Calculated properties

1. cubic Zn4Mn (Im-3m): PBEsol (remark: not the ground state; doubtful) net magnetic moment μ 0.0 μ_B/atom
2. orthorhombic SnHfO4 (Cmmm), under 8 GPa: r2SCAN (remark: doubtful) relative enthalpy ΔH vs. the I41/a polymorph -18.82 meV/atom